Simulation summary

We ran RPBE//rev-vdW-DF2 on CH3OH adsorbed on Rh(211) precovered with 2.8 CH2CHCH2 per nm² (1.07 nm² cell) (remark: the same calculation in rev-vdW-DF2 missed its lab check on clean surfaces) and found that its adsorption energy (negative if bound) is 0.22 eV and its change in adsorption energy from the clean surface (positive if weaker) is 0.42 eV.